Computed values

## Nb3Pd2 (space group I4/mmm), +3% biaxial strain in the (001) plane, other dimensions held
r2SCAN results
remark: without LO-TO splitting
maximum zone-center phonon frequency (no LO-TO splitting): 216 cm-1

## CdHgBi₂As₂ (space group Pm)
HSE06 results
D(E) averaged from about 0.2 eV below to about 0.2 eV above E_F: 0.265 states/eV per atom